{"compound": "Pb1 S1 Sn1 Te1", "space_group": "Pm, No. 6", "system": "superlattice period 1 + 1", "method": "r2SCAN", "electron effective mass [m_e]": 0.32}